{"compound": "In6NPAs4", "space_group": "Pm, monoclinic", "method": "DFT (LDA)", "formation energy [eV per atom]": -0.1}
{"compound": "C4H9NO2S", "space_group": "P-1, triclinic", "method": "rVV10", "remark": "doubtful: the cell isn't fully relaxed", "formation energy [eV per atom]": -0.4}
{"compound": "CsAuTeSe2", "space_group": "C2/c, monoclinic", "method": "OFR2", "formation energy [eV per atom]": -0.5}
{"compound": "Rh2Ni3", "space_group": "I4/mmm, tetragonal", "method": "DFT (PBEsol)", "formation energy [eV per atom]": 0.1}
{"compound": "Hf5NbC3", "space_group": "P31m, trigonal", "method": "DFT (PBEsol)", "formation energy [eV per atom]": -0.6}
{"compound": "RaAg2SiSe4", "space_group": "I222, orthorhombic", "method": "mBEEF", "remark": "doubtful: it includes the strain energy of another functional's geometry", "formation energy [eV per atom]": -0.9}
{"compound": "Mo2WPd3AlGe2", "space_group": "Pm, monoclinic", "method": "r2SCAN+rVV10", "remark": "doubtful: it includes the strain energy of another functional's geometry", "formation energy [eV per atom]": -0.1}
{"compound": "PbCdTeSe", "space_group": "P4/mmm, tetragonal", "method": "MS-B86bl", "remark": "doubtful: it includes the strain energy of another functional's geometry", "formation energy [eV per atom]": -0.3}